DFT results

Q: What does r2SCAN+rVV10 with HSE06 band edges give for a Si self-interstitial in SiSe2 (P21/c)?
A: The (-/2-) CTL above the VBM is 2.81 eV and the (-/2-) CTL below the CBM is 0.44 eV.

Q: What does hybrid DFT (HSE06) give for F on O's site in Ba2InNbO6 (Fm-3m) (remark: further charges may be stable)?
A: The (+/0) CTL above the VBM is 4.30 eV and the (+/0) CTL below the CBM is 0.82 eV.

Task: estimate the hybrid DFT (HSE06) result for Cl on O's site in Sc2(SeO3)2(SeO4) (P21/c) (site 4e at 0.23 0.53 0.48).
Answer: (+/0) CTL above the VBM 2.67 eV, (+/0) CTL below the CBM 2.99 eV, (0/-) CTL above the VBM 3.51 eV and (0/-) CTL below the CBM 2.15 eV

Q: What does hybrid DFT (HSE06) give for Mg vacancy in NiAs-type MgTe (P63/mmc)?
A: The (2+/2-) CTL above the VBM is 0.21 eV and the (2+/2-) CTL below the CBM is 1.30 eV.

Q: What does DD-RSH-CAM give for Te vacancy in rock-salt SrTe (Fm-3m) (remark: further charges may be stable)?
A: The (2+/+) CTL above the VBM is 1.42 eV, the (2+/+) CTL below the CBM is 1.48 eV, the (+/0) CTL above the VBM is 2.34 eV and the (+/0) CTL below the CBM is 0.57 eV.

Q: What does r2SCAN with HSE06 band edges give for O vacancy in BaMoO3(SeO3) (P21/c) (site 4e at 0.11 0.61 0.0) (remark: further charges may be stable; From another starting structure this defect rearranged the whole cell, so a lower form exists, its energies are upper limits, and its levels may be wrong)?
A: The (2+/+) CTL above the VBM is 1.84 eV, the (2+/+) CTL below the CBM is 2.58 eV, the (+/0) CTL above the VBM is 2.45 eV and the (+/0) CTL below the CBM is 1.97 eV.

Q: What does DFT (r2SCAN) give for the Al–Si complex (Al_Hf–Si_Hf) in o-HfO2 (Pca21)?
A: The (0/-) CTL above the VBM is 0.34 eV and the (-/3-) CTL above the VBM is 4.39 eV.

Q: What does DD-RSH-CAM give for Mg on Al's site in CuAlCl4 (P-42c) (remark: further charges may be stable)?
A: The (+/0) CTL above the VBM is 2.65 eV, the (+/0) CTL below the CBM is 4.72 eV, the (0/-) CTL above the VBM is 3.67 eV and the (0/-) CTL below the CBM is 3.71 eV.